First-principles data

We ran r2SCAN+rVV10 on Mo1 S4 W1 in Pm (remark: doubtful: it includes the strain energy of another functional's geometry) and found that its formation enthalpy is -0.83 eV/atom. When Nb2CAl in R-3m is calculated with r2SCAN meta-GGA, the formation enthalpy is -0.52 eV/atom. We ran SevenNet-l3i5 (machine-learned potential) on In4P3Sb in Amm2 and found that its formation enthalpy is -0.17 eV/atom. We ran GGA-PBEsol on Cu1 Fe8 Ni3 in P-3m1 and found that its formation enthalpy is 0.09 eV/atom. When Mo1 O6 W1 in Pmma is calculated with GGA-PBE, the formation enthalpy is -2.06 eV/atom. We ran PET-OMat-S (machine-learned potential) on TaVMo2Se8 in P-6m2 (remark: doubtful: it includes the strain energy of another functional's geometry) and found that its formation enthalpy is -0.69 eV/atom. We ran PET-MAD-S 1.6 (machine-learned potential) on Cd6 S4 Se1 Te1 in P3m1 and found that its formation enthalpy is -0.75 eV/atom. When Co1 Pd2 Si6 in P-3m1 is calculated with GGA-PBEsol, the formation enthalpy is -0.39 eV/atom. We ran PBE+D3(BJ) on I1 P1 Zn2 in P3m1 and found that its formation enthalpy is -0.34 eV/atom. When Al2 Co1 Cu1 in Cmmm is calculated with DFT-LDA, the formation enthalpy is -0.31 eV/atom. When Ge1 La1 Ru3 Si1 in P6/mmm is calculated with GGA-PBE (remark: doubtful: it includes the strain energy of another functional's geometry), the formation enthalpy is -0.51 eV/atom. We ran WC on Mn1 Ru1 in Pm-3m and found that its formation enthalpy is 0.11 eV/atom.